{"formula": "monoclinic Co1 La2 O6 Ti1", "sg": "C2/m", "xc": "r2SCAN+U", "density ρ [g/cc]": 6.49, "energy relative to the most stable decomposition products [meV/atom]": 8}
{"formula": "tetragonal Be1 Ca2 Mo1 N4", "sg": "I-4", "xc": "r2SCAN+rVV10", "density ρ [g/cc]": 3.91, "cohesive energy [eV atom⁻¹]": 5.25}
{"formula": "hexagonal C3 Mo2 Ti1", "sg": "P6_3/mmc", "xc": "r2SCAN meta-GGA", "atomic volume [Å^3/atom]": 10.2}
{"formula": "cubic Cl6 Cs3 Lu1", "sg": "Fm-3m", "xc": "r2SCAN meta-GGA", "net magnetic moment μ [μB per atom]": 0.00}
{"formula": "Ge2VO6", "sg": "P42/mnm", "xc": "r2SCAN+U", "density ρ [g/cc]": 5.69, "energy relative to the most stable decomposition products [meV/atom]": -6}
{"formula": "monoclinic Bi1 O8 Pt2 Sc1", "sg": "C2/m", "xc": "r2SCAN meta-GGA", "formation energy per atom [eV atom⁻¹]": -1.32}
{"formula": "cubic Cu2 Hf1 In1", "sg": "Fm-3m", "xc": "r2SCAN meta-GGA", "formation energy per atom [eV atom⁻¹]": -0.21}
{"formula": "orthorhombic As2 K2 Pt1", "sg": "Cmmm", "xc": "DFT (PBE)", "formation energy per atom [eV atom⁻¹]": -0.45}
{"formula": "tetragonal O2 Zr1", "sg": "P4_2/nmc", "lab value": "O2 Zr1 (tetragonal, P42/nmc): smallest direct gap = 5.87 eV (film, nanostructure, 5 nm layers in Al2O3 nanolaminate, Al2O3 absorption subtracted, optical transmission and reflection)", "xc": "HSE06 hybrid DFT", "calculated E_g^dir [eV]": 5.80}
{"formula": "tetragonal Ac1 S1 Sb1", "sg": "P4/nmm", "xc": "r2SCAN meta-GGA", "density ρ [g/cc]": 7.31, "energy relative to the most stable decomposition products [meV/atom]": -108, "cohesive energy [eV atom⁻¹]": 4.86, "N(E_F) [per eV per atom]": 0.09}
{"formula": "tetragonal Cu2 Nb1 O8 Sr2 Y1", "sg": "P4/mmm", "xc": "r2SCAN meta-GGA", "formation energy per atom [eV atom⁻¹]": -2.60}
{"formula": "hexagonal Ba3 N4 O1 Os1", "sg": "P6_3mc", "xc": "r2SCAN meta-GGA", "density ρ [g/cc]": 6.55, "energy relative to the most stable decomposition products [meV/atom]": 83, "cohesive energy [eV atom⁻¹]": 5.12}